First-principles data

formula; symmetry; method; calculated least direct gap [eV]
Mg2Zr5O12; P-1; PBE; 4.05